Computed values

Formula & Space group & Case & Theory & Remark & Result \\
\hline
the reaction Ru(acac)3(g) + 3/2 CH3CH(CH3)OH(g) → Ru(s) + 3/2 CH3C(CH3)O(g) + 6 C2H4(g) + 3 CO2(g) & - & acac: acetylacetonate & RPBE//rev-vdW-DF2 & this method missed its lab check, putting depositions too far uphill & electronic energy change of the reaction, ΔE 1.52 eV; free energy change of the reaction at 200 °C, 1 bar of each gas -5.16 eV; free energy change of the reaction at 300 °C, 1 bar of each gas -6.41 eV; free energy change of the reaction at 400 °C, 1 bar of each gas -7.66 eV \\
amorphous HfO$_2$ with 6.7 OH/nm² & - & MoCl5 adsorbed on a full inhibitor layer of 3-hexyne (bound by hexyne + H* → C6H11*; 2.5 per nm²), less one molecule per cell,, 1.19 nm² supercell, gas pressure 10 Pa & transition-state theory on rev-vdW-DF2//r²SCAN+rVV10 & not checked against measurements; one patch of a glass that a learned potential made; with estimated vibrations & log10 θ$_{eq}$ of the intact molecule at 400 °C, neglecting reactions -6.8 \\
TiN & Fm$\bar{3}$m & uniaxial tension along [100] superimposed on a constant hydrostatic pressure of 4 GPa, other stress components relaxed, stress and strain relative to the hydrostatic state & DFT-r2SCAN & past the first instability in r2SCAN & length of the most stretched Ti–N bond at 10% tensile strain 2.317 Å; length of the most stretched Ti–N bond at 12.5% tensile strain 2.370 Å; length of the most stretched Ti–N bond at 15% tensile strain 2.422 Å; length of the most stretched Ti–N bond at 17.5% tensile strain 2.475 Å; length of the most stretched Ti–N bond at 20% tensile strain 2.528 Å \\
bare Pt(111) & - & reaction MoCl5 → MoCl4* + Cl* at a full inhibitor layer of acetic acid (bound by AcOH → C2H3O2* + ½ H2; 7.2 per nm²), 1.67 nm² cell, gas at 10 Pa & transition-state theory on r²SCAN+rVV10 & not checked against measurements; a surface atom is drawn up, over an unknown barrier; an inhibitor lifts off the surface, over an unknown barrier; an unconfirmed saddle; each molecule is taken to wait as the bound ion; includes a rearrangement of the surface; the inhibitors move aside, over an unknown barrier; with estimated vibrations & log10 of the reverse rate constant in s⁻¹ at 400 °C 5.4 \\